Calculations on CaO6 [C2/m, No. 12] with r2SCAN meta-GGA yield a formation energy from the elements of -0.73 eV per atom. With r2SCAN meta-GGA, we obtain for Sr2TmNbO6 [Imm2, No. 44] (remark: 4f moments left out) a net spin moment of 0.00 μB per atom. With r2SCAN meta-GGA, we obtain for LiCrTi2O6 [R3, No. 146] a formation energy from the elements of -2.96 eV per atom. Calculations on WMoOBr3Cl4 [P1] with r²SCAN+rVV10 yield a largest atomic magnetic moment of 2.18 μB and a net magnetization of 0.12 T. With r2SCAN meta-GGA, we obtain for BaGaF5 [P2_12_12_1, No. 19] a net spin moment of 0.00 μB per atom. With r²SCAN+U, we obtain for Sr2BiFeO6 [I4/m, No. 87] a calculated bandgap of 1.08 eV. With HSE06 hybrid DFT, we obtain for NaAlTe2 [I-42d] a calculated bandgap of 3.09 eV. Calculations on BiGaO3 [Pc, No. 7] with HSE06+D3 yield a formation energy from the elements of -1.59 eV per atom. With r2SCAN meta-GGA, we obtain for Cs2Sb4O7 [C2, No. 5] a cell volume per atom of 25.5 Å³ per atom. Calculations on wurtzite LiF [P63mc] (ion: Li, by: vacancy, directions: 1) with a learned potential (on structures that it relaxed and DFT didn't) yield a ML-potential V_Li hopping barrier E_mig for the easiest percolating pathway of 0.47 eV. With r2SCAN meta-GGA, we obtain for Ba3AgSi5 [P-62m, No. 189] a density ρ of 4.67 g/cc, an energy above the convex hull of competing phases of 16 meV atom⁻¹, a cohesive energy Ec of 4.07 eV per atom and a DOS at EF of 0.38 per eV per atom. Calculations on MnFeO3 [Pnma, No. 62] with r²SCAN+rVV10 yield a net spin moment of 0.00 μB per atom. Calculations on Ni2F5 [C2/c] with r²SCAN+U yield a formation energy from the elements of -1.94 eV per atom. Calculations on CoMoCl5 [P-1, No. 2] with r²SCAN+rVV10 yield a cell volume per atom of 22.6 Å³ per atom. Calculations on CoO (cobalt(II) oxide) [Pm-3n, No. 223] with r²SCAN+U yield a net spin moment of 0.00 μB per atom. Calculations on Sn6As2Te3 [R-3m, No. 166] with r²SCAN+rVV10 yield a formation energy from the elements of -0.16 eV per atom.